Computed values

A Zn atom (bonded to 4 O; 3.97 Å from the defect) at an O vacancy (charge 0; the missing O was bonded to 1 In, 2 Ga and 1 Zn; nearest metals Zn at 1.5 Å, Ga at 1.7 Å, Ga at 2.3 Å, In at 2.4 Å and Ga at 3.7 Å) in amorphous InGaZnO4 of low density (5.53 g/cm³) was studied in r2SCAN (remark: not checked against measurements; a learned potential made the glass; with the core hole its sign may differ), where its initial-state ΔBE(Zn 1s) vs. the Zn mean in the defect-free film equals -0.62 eV and its initial-state contribution to the Zn 1s binding energy shift, referenced to the same atom with no defect present equals 0.01 eV.